Computed values

Crystal & Symmetry & Theory & States at the Fermi level [per eV per atom] \\
\hline
orthorhombic intermetallic Ca2Pt5Be4 & Fmmm & r²SCAN & 0.24 \\
monoclinic Ba6 I3 P1 Se2 & C2/m & r2SCAN+rVV10 & 0.40 \\
rhombohedral intermetallic Sc3Co7Zn2 & R-3m & r²SCAN & 0.66 \\
tetragonal intermetallic NiPd2Pt5 & I4/mmm & r²SCAN & 1.03 \\